Q: What does r2SCAN give for the (1̄12) surface of Sc₁₁Nb₃O₂₄ [P1]?
A: The specific surface energy is 1.14 J m⁻².

Q: What does r2SCAN give for SrBiO₃ [R3]?
A: The phonon thermal conductivity κ_ph in the direction where it is highest, from the Boltzmann equation with r2SCAN at 300 K is 2.49 W/(m K).

Task: estimate the DD-r2SCANH with spin-orbit coupling result for Ta₂O₂(Se₂O₅)(SeO₃)₂ [Pc].
Answer: smallest vertical gap relative to the band gap E_g, both from DD-r2SCANH 0.00 eV

Q: What does perturbation theory (r2SCAN) give for Ga₂GeS [I4̄2d] (temperature: 900, bands: hse06, carriers: electrons, doping: 19)?
A: The ε_∞ (AMSET input) is 11.1.

Task: estimate the HSE06 result for half-Heusler HfRhSb [F-43m].
Answer: magnetic moment per atom 0.00 Bohr magnetons per atom

Q: What does r2SCAN give for the (010) surface of Hf₂ZrGaN [Cmcm]?
A: The work function φ is 4.89 eV.

Task: estimate the r2SCAN result for MgMnTiS₄ [Imma].
Answer: volumetric mass density 3.03 g/cc, decomposition energy (negative if stable) 67 meV/atom, atomisation energy per atom 4.44 eV atom⁻¹ and density of states at the Fermi level 0.21 per eV per atom

Q: What does r2SCAN give for TiGeSi [Cmcm]?
A: The modulus of rigidity (G) is 95 GPa and the Young modulus is 227 GPa.

Task: estimate the Boltzmann equation in r2SCAN+rVV10 result for Mg2CdTeSe2 [Cmc21].
Answer: ratio of coherence conductivity κ_c to total lattice thermal conductivity κ_L at 300 K (BTE with the r2SCAN functional) 2.00 %, κ_L,max/κ_L,min at 300 K (r2SCAN, BTE) 1.29, worst-direction phonon thermal conductivity k_ph at 300 K (Boltzmann transport, r2SCAN) 3.89 W/(m K), mean ratio of phonon line width to phonon frequency at 300 K (DFT-BTE, r2SCAN) 1.20 % and BTE-calculated mean phonon thermal conductivity κ_ph at 300 K using the r²SCAN functional 4.40 W/(m K)

Q: What does HSEsol give for Al₂SiTe [I4̄2d]?
A: The average volume per atom is 25.9 Å^3/atom.

Q: What does r2SCAN give for Ba₃TiS₅ [I4/mcm]?
A: The κ_lat along the a axis at 300 K from the phonon Boltzmann equation in r2SCAN is 0.68 W/(m K), the lattice contribution to the thermal conductivity along b at 300 K (Boltzmann transport, r2SCAN meta-GGA) is 0.68 W/(m K), the c-axis lattice thermal conductivity at 300 K from the Boltzmann transport equation with r2SCAN is 0.64 W/(m K), the thermal-conductivity-weighted median phonon mean free path at 300 K from r2SCAN BTE calculations is 4.2 nm, the r2SCAN-BTE orientationally averaged lattice thermal conductivity at 300 K in the isotopically pure limit is 0.67 W/(m K) and the τ_4ph⁻¹/τ_tot⁻¹ for heat-carrying modes (r2SCAN-BTE, T = 300 K) is 21.0 %.

Task: estimate the r2SCAN result for HgZnSeS [R3m].
Answer: phonon thermal conductivity κ_ph in the direction where it is highest, from the Boltzmann equation with r2SCAN at 300 K 2.36 W/(m K) and κ_L(isotopically pure)/κ_L(natural) − 1 (r2SCAN, 300 K) 1.41 %

Q: What does derived from HSE06, and from the Bethe-Salpeter equation (on r2SCAN's bands, from G0W0's gap), with any spin-orbit correction give for Y₃InO₆ [R3̄]?
A: The excitation energy of the lowest optically active exciton, including any spin-orbit correction is 5.57 eV.

Q: What does r2SCAN give for the (102) surface of SrZnO2 [Pnma]?
A: The specific surface energy is 1.17 J m⁻².

Task: estimate the r2SCAN, on the structure from HSE06 result for cubic CdS [F4̄3m].
Answer: high-frequency dielectric constant calculated with r2SCAN 5.50
In the lab, CdS (F-43m) shows an electronic permittivity of 5.27 (zincblende).

Q: What does r2SCAN give for the (101̄) surface of Zr₈C₃O₂ [C2/m]?
A: The work function φ is 3.71 eV.